Calculated properties

formula	system	theory	remark	Mo-Br bond length in the transition state (breaking bond) [Å]	q_Bader(ads) at the TS [e]	ZPE correction to Ea,fwd [eV]
elementary step MoO₂Br₂* → MoO₂Br* + Br* on tetragonal MoSi₂(112) (Si termination) with N(CH₃)₂ pre-adsorbed at 4.0 per nm²	1.24 nm² cell	rev-vdW-DF2	the saddle has no imaginary mode on a rigid slab; the surface itself rearranges	3.55	-3.05	-0.01